Computed values

A (1 0 0)-oriented surface of HfW (Cmmm) (11.7 Å thin film) was studied in DFT (LDA), where its electron work function equals 3.92 eV.

Within optB88-vdW, Ti$_{2}$AlC MAX phase is found to have a DOS within ~0.2 eV of E$_{F}$ of 0.338 states/eV per atom.

Within PET-OMat-S (machine-learned potential), RuNiAl$_{2}$ (P4/mmm) is found to have an enthalpy of formation of -0.69 eV atom⁻¹.

A (1 0 0)-oriented surface of MgMnGe (P4/nmm) (9.7 Å thin film) was studied in DFT-PBE, where its DOS within ~0.2 eV of E$_{F}$ equals 0.763 states/eV per atom, its electron spin polarization in an energy window around E$_{F}$ equals -14.99 % and its max. atomic spin moment m$_{s}$ equals 2.906 μB.